crystal  system  theory  remark  result
4H-SiC  Pd at the Si position, 4H polytype, charge -2, spin 1, on the hexagonal site of Si, about C3v symmetry, nucleus: C with 4 Si at 1.87 to 1.91 Å, 4.8 Å from the atom with the most spin, mean of 3 alike  DD-PBE0 on HSE06 geometries  the ground state is unsure  isotropic ¹³C hyperfine coupling constant 2.54 MHz; dipolar part of the ¹³C hyperfine interaction, (A∥ − A_iso)/2 0.57 MHz; ∫(ρ↑ − ρ↓) dV over the atom's Voronoi cell 0.009 electrons
diamond (C)  complex formed by substitutional Mg and interstitial H, charge 0, spin 1/2, about Cs symmetry, nucleus: C with 4 C at 1.50 to 1.60 Å and 1 Mg at 2.01 Å, 1.53 Å from the atom with the most spin, mean of 2 alike  r2SCAN on HSE06 geometries  in a test radical the isotropic part was over 25% off the all-electron value  isotropic ¹³C hyperfine coupling constant -9.07 MHz; dipolar part of the ¹³C hyperfine interaction, (A∥ − A_iso)/2 1.56 MHz